Simulation summary

compound  system  functional  mean bond length from Sb to hydroxide [Å]  mean number of hydrogen bonds donated to the outer waters  mean number of hydrogen bonds accepted from the outer waters
[Sb(OH)6]⁻(aq)  octahedral, singlet  B3LYP-D4/C-PCM with 12 explicit outer waters  2.022  6  8.7
aqueous [Sb(OH)4]⁻  seesaw, singlet  B3LYP-D4/C-PCM with 12 explicit outer waters  2.126  3.7  6.7